DFT results

| crystal | system | method | largest O-Hf-S angle [degrees] |
|---|---|---|---|
| gaseous Hf(OMe)4(SMe2)⁺ | doublet, cation of: (dimethyl sulfide)tetramethoxohafnium | ωB97X-D3(BJ) | 137 |